Calculated properties

crystal; space group; theory; result
Pd2SmSi2; I4/mmm, No. 139; r²SCAN; "nearest neighbours (Si–Si) 2.35 Å; nearest neighbours (Pd–Si) 2.46 Å; nearest neighbours (Sm–Si) 3.19 Å"
CaPt4Si12; Im-3; r²SCAN; "nearest neighbours (Si–Si) 2.39 Å; nearest neighbours (Pt–Si) 2.43 Å; nearest neighbours (Ca–Si) 3.23 Å"
Sc6Ge2SbSe3; C2/m, No. 12; r²SCAN; "electrons per atom (filled shells, Sc 3d) 1.8; band centre from the Fermi level (filled shells, Sc 3d) -2.72 eV; electrons per atom (filled shells, Ge 4s) 1.5; band centre from the Fermi level (filled shells, Ge 4s) -8.50 eV; electrons per atom (filled shells, Ge 4p) 3.4; band centre from the Fermi level (filled shells, Ge 4p) -2.02 eV"
AgRh4La6; Cmcm, No. 63; r²SCAN; "nearest neighbours (La–Rh) 2.68 Å; nearest neighbours (La–Ag) 3.24 Å"